Calculated properties

Crystal  System  Functional  Remark  ¹⁷O C_Q [MHz]  Quadrupolar asymmetry
amorphous phase of InGaZnO4 (270 K/ps quench)  O atom (bonded to 1 In, 2 Ga and 1 Zn; 3.75 Å from the defect) at an O vacancy holding two H (charge 0; as two H on metals; the missing O was bonded to 2 In and 2 Ga; nearest metals Ga at 1.8 Å, In at 2.1 Å, Ga at 2.4 Å, In at 2.5 Å and In at 3.6 Å)  r²SCAN  such values missed their lab check; a learned potential made the glass  -2.69  0.49